Compound, Space group, System, Functional, Remark, Formation energy [eV per atom]
ordered BeZn2Te1.5Se1.5, "Cm, no. 8", -, GGA-PBEsol, -, -0.49
Cs2Pt3S4, "Fmmm, no. 69", -, r²SCAN, doubtful: it includes the strain energy of another functional's geometry, -0.91
ordered Cd0.25Hg0.75Se, "P-43m, no. 215", -, GGA-PBEsol, doubtful: it includes the strain energy of another functional's geometry, -0.27
1T-TiSe2, P-3m1, "sheet, 1 layer", LDA, doubtful: it includes the strain energy of another functional's geometry, -1.08
TiS2, P-3m1, "sheet, 1 layer", PET-MAD-S 1.6 (machine-learned potential), doubtful: it includes the strain energy of another functional's geometry, -1.51
ordered Sn0.5Ge0.5O2, "Cmmm, no. 65", -, WC, -, -1.57
Y3Fe2, "P6_3/m, no. 176", -, MACE-MPA-0 (machine-learned potential), -, 0.10
ordered Ta0.25Nb0.75P, "C2, no. 5", -, SCAN, doubtful: it includes the strain energy of another functional's geometry, -1.01